Compound & Symmetry & System & Functional & Remark & Result \\
\hline
tetragonal U$_{2}$Fe$_{2}$Sn(1 0 0) slab & P4/mbm & 10.8 Å thick film & HSE06 hybrid DFT & doubtful: it includes the strain energy of another functional's geometry & surface energy 1.73 J/m2 \\
orthorhombic Sr$_{2}$ZnO$_{3}$ & Pnma & sulfur on the oxygen site (S$_{O}$) (site 1 of 3), substituted fraction x = 1/24 & HISS & - & calculated widest gap near the Fermi level 5.022 eV; calculated gap between filled and empty levels 5.022 eV \\